half-Heusler TiNiSn in F-43m was studied in AMSET without the carriers' screening of phonons (r2SCAN's bands fitted to HSE06's, with spin-orbit coupling), where its share of polar phonons in the pure crystal's scattering of electrons at 600 K equals 95 %, its ratio of the best axis's peak power factor with electrons at 600 K by AMSET to the worst axis's at that doping equals 1.0, its peak power factor with electrons at 600 K by AMSET along the best axis equals 74.9 μW/(cm K²), its conductivity with 10¹⁹ electrons per cm³ at 600 K by AMSET equals 109 S/cm and its mobility with 10¹⁹ electrons per cm³ at 600 K by AMSET equals 67 cm²/(V s).

Within AMSET without the carriers' screening of phonons (r2SCAN's bands fitted to HSE06's, with spin-orbit coupling), BiGa<sub>2</sub>KNaSb<sub>7</sub> in No. 31 (temperature: 600, bands: hse06, carriers: electrons, doping: 19) is found to have a share of polar phonons in the pure crystal's scattering of electrons at 600 K of 81 %, a rate at which polar phonons scatter electrons in the pure crystal at 600 K of 39.6 per ps, a conductivity with 10¹⁹ electrons per cm³ at 600 K by AMSET of 184 S/cm and a Seebeck coefficient with 10¹⁹ electrons per cm³ at 600 K by AMSET of -295 μV/K.

Within AMSET without the carriers' screening of phonons (r2SCAN's bands fitted to HSE06's, with spin-orbit coupling), Ag3Cu8AuO6 in C2/m is found to have a share of polar phonons in the pure crystal's scattering of electrons at 600 K of 86 %, a ratio of the best axis's peak power factor with electrons at 600 K by AMSET to the worst axis's at that doping of 2.6, a peak power factor with electrons at 600 K by AMSET along the best axis of 10.0 μW/(cm K²), a conductivity with 10¹⁹ electrons per cm³ at 600 K by AMSET of 12 S/cm and a mobility with 10¹⁹ electrons per cm³ at 600 K by AMSET of 7 cm²/(V s).

CsInSb<sub>4</sub> in No. 62 (temperature: 600, bands: hse06, carriers: electrons, doping: 19) was studied in AMSET without the carriers' screening of phonons (r2SCAN's bands fitted to HSE06's, with spin-orbit coupling), where its share of polar phonons in the pure crystal's scattering of electrons at 600 K equals 82 %, its rate at which polar phonons scatter electrons in the pure crystal at 600 K equals 42.0 per ps, its conductivity with 10¹⁹ electrons per cm³ at 600 K by AMSET equals 184 S/cm and its Seebeck coefficient with 10¹⁹ electrons per cm³ at 600 K by AMSET equals -257 μV/K.

As<sub>2</sub>Cu in No. 29 (temperature: 600, bands: hse06, carriers: electrons, doping: 19) was studied in AMSET without the carriers' screening of phonons (r2SCAN's bands fitted to HSE06's, with spin-orbit coupling), where its share of polar phonons in the pure crystal's scattering of electrons at 600 K equals 66 %, its rate at which polar phonons scatter electrons in the pure crystal at 600 K equals 5.2 per ps, its conductivity with 10¹⁹ electrons per cm³ at 600 K by AMSET equals 308 S/cm and its Seebeck coefficient with 10¹⁹ electrons per cm³ at 600 K by AMSET equals -346 μV/K.

PdS<sub>2</sub> in No. 15 (temperature: 600, carriers: electrons, doping: 19) was studied in r2SCAN meta-GGA, where its share of polar phonons in the pure crystal's scattering of electrons at 600 K equals 82 %, its rate at which polar phonons scatter electrons in the pure crystal at 600 K equals 10.2 per ps, its electrons' deformation potential equals 1.8 eV and its electronic permittivity, as AMSET was given it equals 17.5.

Within AMSET without the carriers' screening of phonons (r2SCAN's bands fitted to HSE06's, with spin-orbit coupling), AsCd<sub>2</sub>I<sub>3</sub>Zn in No. 6 is found to have a share of polar phonons in the pure crystal's scattering of electrons at 600 K of 96 %, a ratio of the best axis's peak power factor with electrons at 600 K by AMSET to the worst axis's at that doping of 1.3, a peak power factor with electrons at 600 K by AMSET along the best axis of 2.8 μW/(cm K²), a conductivity with 10¹⁹ electrons per cm³ at 600 K by AMSET of 67 S/cm and a mobility with 10¹⁹ electrons per cm³ at 600 K by AMSET of 42 cm²/(V s).

AsAuTe in No. 15 (temperature: 600, bands: hse06, carriers: electrons, doping: 19) was studied in AMSET without the carriers' screening of phonons (r2SCAN's bands fitted to HSE06's, with spin-orbit coupling), where its share of polar phonons in the pure crystal's scattering of electrons at 600 K equals 72 %, its rate at which polar phonons scatter electrons in the pure crystal at 600 K equals 5.6 per ps, its conductivity with 10¹⁹ electrons per cm³ at 600 K by AMSET equals 975 S/cm and its Seebeck coefficient with 10¹⁹ electrons per cm³ at 600 K by AMSET equals -319 μV/K.

Within AMSET without the carriers' screening of phonons (r2SCAN's bands fitted to HSE06's, with spin-orbit coupling), sulvanite-type Cu<sub>3</sub>TaTe<sub>4</sub> (temperature: 600, bands: hse06, carriers: electrons, doping: 19) is found to have a share of polar phonons in the pure crystal's scattering of electrons at 600 K of 74 %, a rate at which polar phonons scatter electrons in the pure crystal at 600 K of 20.9 per ps, a conductivity with 10¹⁹ electrons per cm³ at 600 K by AMSET of 46 S/cm and a Seebeck coefficient with 10¹⁹ electrons per cm³ at 600 K by AMSET of -514 μV/K.

HgAl2GeAs4 in I-42m (temperature: 600, bands: hse06, carriers: electrons, doping: 19) was studied in AMSET without the carriers' screening of phonons (r2SCAN's bands fitted to HSE06's, with spin-orbit coupling), where its share of polar phonons in the pure crystal's scattering of electrons at 600 K equals 92 %, its rate at which polar phonons scatter electrons in the pure crystal at 600 K equals 19.3 per ps and its Seebeck coefficient with 10¹⁹ electrons per cm³ at 600 K by AMSET equals -175 μV/K.

Within AMSET without the carriers' screening of phonons (r2SCAN's bands fitted to HSE06's, with spin-orbit coupling), Cd<sub>3</sub>STe<sub>2</sub> in No. 156 is found to have a share of polar phonons in the pure crystal's scattering of electrons at 600 K of 97 %, a ratio of the best axis's peak power factor with electrons at 600 K by AMSET to the worst axis's at that doping of 1.1, a peak power factor with electrons at 600 K by AMSET along the best axis of 4.0 μW/(cm K²), a conductivity with 10¹⁹ electrons per cm³ at 600 K by AMSET of 162 S/cm and a mobility with 10¹⁹ electrons per cm³ at 600 K by AMSET of 101 cm²/(V s).

Within AMSET without the carriers' screening of phonons (r2SCAN's bands fitted to HSE06's, with spin-orbit coupling), ordered Sn<sub>0.5</sub>Ge<sub>0.5</sub>Te in No. 160 (temperature: 600, bands: hse06, carriers: electrons, doping: 19) is found to have a share of polar phonons in the pure crystal's scattering of electrons at 600 K of 73 %, a rate at which polar phonons scatter electrons in the pure crystal at 600 K of 39.2 per ps, a conductivity with 10¹⁹ electrons per cm³ at 600 K by AMSET of 231 S/cm and a Seebeck coefficient with 10¹⁹ electrons per cm³ at 600 K by AMSET of -306 μV/K.